DFT results

SnSi₂ (space group I4/mmm, no. 139), neutral Sn-on-Si antisite, 27-atom supercell / LDA (remark: doubtful) / density of states within about 0.4 eV of the Fermi level 0.426 states/eV per atom
ZrTi₂N₃ (space group P3̄m1, no. 164), neutral Ti vacancy, 24-atom supercell / revPBE / density of states within about 0.4 eV of the Fermi level 0.351 states/eV per atom
BaPtGe (space group P2₁3, no. 198) / GGA-PBE / density of states within about 0.4 eV of the Fermi level 0.289 states/eV per atom
LaIn3 (space group Pm-3m), neutral La-on-In antisite, 32-atom cell / r²SCAN / density of states within about 0.4 eV of the Fermi level 0.457 states/eV per atom
Ge₇C (space group P3m1, no. 156), Bi substituting for Ge (site 2 of 7), doped with 3.57% bismuth / GFN1-xTB (tight binding) / density of states within about 0.4 eV of the Fermi level 0.159 states/eV per atom
Re3MoTe8 (space group Pm) / PBE+D3(BJ) / density of states within about 0.4 eV of the Fermi level 0.466 states/eV per atom
SnGe₆C (space group P3m1, no. 156), neutral Ge vacancy (site 4 of 6), 32-atom supercell / SCAN / density of states within about 0.4 eV of the Fermi level 0.225 states/eV per atom
Be₂YNbSi₂ (space group P3̄m1, no. 164), neutral Be-on-Si antisite, 24-atom supercell / GGA-PBEsol / density of states within about 0.4 eV of the Fermi level 0.293 states/eV per atom
ZrTiGe₂Si₂ (space group C2, no. 5) / GGA-PBEsol / density of states within about 0.4 eV of the Fermi level 0.346 states/eV per atom
Mg₃Ni₃As₄ (space group R3m, no. 160) / r²SCAN / density of states within about 0.4 eV of the Fermi level 0.413 states/eV per atom
NbSiC₂ (space group R3m, no. 160), neutral Nb vacancy, 28-atom supercell / GGA-PBE (remark: doubtful) / density of states within about 0.4 eV of the Fermi level 0.272 states/eV per atom
B2 AlRu (space group Pm3̄m, no. 221), Nb substituting for Al, doped with 25% niobium / GGA-PBEsol / density of states within about 0.4 eV of the Fermi level 0.529 states/eV per atom
Ga₃BP₃Sb (space group P3m1, no. 156) / LDA / density of states within about 0.4 eV of the Fermi level 0.128 states/eV per atom
ordered W₀.₆Mo₀.₄N (space group Cm, no. 8) / GGA-PBEsol / density of states within about 0.4 eV of the Fermi level 0.521 states/eV per atom
SnSi₂Ge₃ (space group P3m1, no. 156), neutral Sn vacancy, 24-atom supercell / GGA-PBE / density of states within about 0.4 eV of the Fermi level 0.247 states/eV per atom
Hf2InC MAX phase (space group P63/mmc), neutral Hf vacancy, 32-atom cell / LDA / density of states within about 0.4 eV of the Fermi level 0.431 states/eV per atom
Pd₆Au₃In₂Bi (space group Fmmm, no. 69), Mg substituting for Au (next to 4 Bi and 8 Pd), site fraction 1/6 / GGA-PBEsol / density of states within about 0.4 eV of the Fermi level 0.408 states/eV per atom
Cr (space group Im-3m) / BLYP (remark: doubtful) / density of states within about 0.4 eV of the Fermi level 0.807 states/eV per atom
IrPt₃Si₄ (space group Pm, no. 6) / r²SCAN / density of states within about 0.4 eV of the Fermi level 0.215 states/eV per atom
ordered Hf₀.₅Zr₀.₅N (space group P6̄m2, no. 187), C substituting for N, doped with 25% carbon / GGA-PBEsol / density of states within about 0.4 eV of the Fermi level 0.258 states/eV per atom
NbSe₂, As substituting for Se in a sheet, doped with 12.5% arsenic / GGA-PBEsol / density of states within about 0.4 eV of the Fermi level 0.769 states/eV per atom
Sr2ZrRuO6 (space group I4/m) / r²SCAN / density of states within about 0.4 eV of the Fermi level 0.255 states/eV per atom / spin polarisation near the Fermi level -99.71 % / largest spin moment on one atom 1.462 μB
TaNbC2 (space group P-6m2) / GGA-PBE / density of states within about 0.4 eV of the Fermi level 0.229 states/eV per atom
MoSi2C3 (space group P3m1) / GGA-PBE / density of states within about 0.4 eV of the Fermi level 0.371 states/eV per atom
TaSi3C4 (space group P3m1) / GGA-PBE / density of states within about 0.4 eV of the Fermi level 0.158 states/eV per atom
Ca₆BiSiN₂ (space group Fm3̄m, no. 225), neutral Ca vacancy, 40-atom supercell / rev-vdW-DF2 / density of states within about 0.4 eV of the Fermi level 0.616 states/eV per atom
HfTi2C3 (space group Immm) / SCAN / density of states within about 0.4 eV of the Fermi level 0.139 states/eV per atom
Pt₃PdGeSi₃ (space group Pm, no. 6) / LAK / density of states within about 0.4 eV of the Fermi level 0.242 states/eV per atom
WMo₂Pt₆ (space group C2/m, no. 12) / GGA-PBEsol / density of states within about 0.4 eV of the Fermi level 0.553 states/eV per atom
CaTaFe₄ (space group F4̄3m, no. 216), neutral Fe-on-Ta antisite, 24-atom supercell / GGA-PBEsol / density of states within about 0.4 eV of the Fermi level 0.855 states/eV per atom / spin polarisation near the Fermi level 0.12 % / net spin moment of the cell 26.99 μB / largest spin moment on one atom 2.790 μB
AlNi (space group P4/mmm) / GGA-PBE / density of states within about 0.4 eV of the Fermi level 0.437 states/eV per atom / Drude plasma energy (mean over directions) 7.194 eV / Drude plasma energy (in the basal plane) 7.247 eV / Drude plasma energy (along c) 7.087 eV / resistivity times mean free path, ρλ (mean over directions) 7.277 10⁻¹⁶ Ω m² / resistivity times mean free path, ρλ (in the basal plane) 7.259 10⁻¹⁶ Ω m²
CSi₃ (space group Pm, no. 6), Al substituting for Si (site 9 of 9), site fraction 1/18 / r²SCAN / density of states within about 0.4 eV of the Fermi level 0.098 states/eV per atom